Computed values

We ran r2SCAN+rVV10 on a surface Zr atom (bonded to 6 O, and to C of the adsorbate; 1.6 Å below the adsorbate-free surface's top heavy atom) beside intact adsorbed CO on hydroxylated monoclinic ZrO2(-111), with 4.5 bridging OH per nm² (coverage 0.75 per nm²) and found that its smallest bonded Zr–O distance is 2.01 angstrom, its longest Zr–O bond is 2.32 angstrom and its d(Zr–C_ads) is 2.60 angstrom.